| Compound | Space group | Functional | ΔH_mix relative to ZrSiO4 (I41/amd) and ZrGeO4 (I41/amd) [meV atom⁻¹] |
|---|---|---|---|
| Zr2SiGeO8 | I-4m2 | SCAN | 8.248 |